First-principles data

With PBEsol ΔSCF on r²SCAN+rVV10 geometries, we obtain for an O atom (in C2H3O2; bonded to C, and to Al of the surface; accepting an H bond from O; one of 2 alike) of reacted acetic acid (split into C2H3O2 (on Al) and H (on O)) on clean α-Al₂O₃(1-102) (coverage 0.82 × 10¹⁴ cm⁻²) (remark: not checked against measurements; other products may be lower) a chemical shift ΔEb of the oxygen 1s binding energy relative to oxygen bonded to carbon in AcOH vapour of -0.46 eV.